DFT results

[r²SCAN+rVV10] Fm-3m TiC(100) on Pnma Mg2SiO4(100): smallest cross-interface atomic separation = 2.16 Å, potential step due to the interface dipole = 1.18 eV